Computed values

Os incorporated on the Mg sublattice (OsMg) in magnesium oxide MgO (charge -1, spin 1/2, about D4h symmetry, nucleus: Mg with 6 O at 2.08 to 2.13 Å, 2.94 Å from the atom with the most spin, mean of 4 alike) was studied in DD-PBE0 on HSE06 geometries, where its ²⁵Mg NQCC equals -1.14 MHz and its integrated spin magnetization in the atom's Voronoi volume equals 0.000 electrons.